Computed values

NiZrB4 in No. 55 was studied in r2SCAN meta-GGA, where its plasma frequency equals 2.98 eV, its RMS Fermi velocity equals 3.29 ×10⁵ m/s, its bulk resistivity × electron mean free path equals 19.8 ×10⁻¹⁶ Ω m², its smallest intraband plasma frequency equals 2.64 eV, its maximum plasma energy ħω_p equals 3.47 eV and its resistivity–mean free path product along the best axis equals 15.4 ×10⁻¹⁶ Ω m².
Within r2SCAN meta-GGA, YbP5 in No. 4 is found to have an elastic constant C11 of 147 GPa, an elastic constant C12 of 26.3 GPa, an elastic constant C13 of 23.1 GPa, an elastic constant C22 of 100 GPa, an elastic constant C23 of 33.4 GPa and an elastic constant C33 of 95.8 GPa.
In4Mg2Sc in No. 65 was studied in r2SCAN meta-GGA, where its ħω_p (intraband, unscreened) equals 4.83 eV, its minimum principal-axis bare plasma energy ħω_p,min equals 4.22 eV, its lowest volume plasmon energy Ep equals 11.74 eV, its plasmonic figure of merit −ε′/ε″ at 633 nm equals 0.46, its solar absorptance αs (opaque) equals 31 % and its fraction of daylight transmitted by a 10-nm-thick film equals 20 %.
Within r2SCAN+rVV10, UKH2Cl8 in No. 2 is found to have a formation enthalpy of -1.61 eV atom⁻¹.